Simulation summary

Within r²SCAN+rVV10, an antiparallel (AP) bilayer with MgCl2 above PtS2 in the sliding transition from initial AbC AcB to final AbC BaC stacking (stacking order: bottom → top, anions: uppercase, in-plane lattices: strained to match) (remark: not checked against measurements) is found to have a sliding energy barrier from AbC BaC stacking of 12.11 meV per unit cell, an Eb per area for sliding from AbC BaC stacking order of 1.107 meV/Å^2, a sliding energy barrier from AbC AcB stacking of 11.74 meV per unit cell and a τ_max for interlayer sliding out of AbC BaC stacking of 266 MPa.